Calculated properties

CeHI2 in P63/mmc by HSE12s → magnetic moment 0.25 μB/atom
MnAsS4 in C2/m by r2SCAN+rVV10 → magnetic moment 0.38 μB/atom
Cu3VY2 in R-3m, constrained to the Y2VIr3 lattice by DFT (PBEsol) → magnetic moment 0.43 μB/atom
SrCo2As2 in I4/mmm by BEEF-vdW → magnetic moment 0.24 μB/atom
Ba2FeO6Ti in Fm-3m by optB86b-vdW+SOC → magnetic moment 0.34 μB/atom
BaNi3Ag2 in P6/mmm, on the lattice of BaPt3Ag2 by DFT (PBEsol) → magnetic moment 0.00 μB/atom
GdMoN3 in Cmcm by M06-SX → magnetic moment 1.40 μB/atom
CrNY2 in R-3m, (0001) plane strained biaxially by +3% by hybrid DFT (HSE06) → magnetic moment 0.82 μB/atom